compound; space group; case; functional; quadrupole coupling eQVzz/h of ⁶⁹Ga [MHz]; net spin on the atom (in its Voronoi cell) [electrons]
InGaZnO₄; P2/m, No. 10; Zn_Ga-Hᵢ complex, Ga and Zn ordered in rows, charge +1, spin 1/2, about C1 symmetry, nucleus: Ga with 5 O at 1.85 to 2.14 Å, 1.94 Å from the atom with the most spin; r²SCAN on HSE06 geometries; 12.8; -0.007
GaN; -; N_Ga, charge +3, spin 1/2, about Cs symmetry, nucleus: Ga with 4 N at 1.93 to 1.95 Å, 1.95 Å from the atom with the most spin; PBEsol on HSE06 geometries; 10.2; 0.001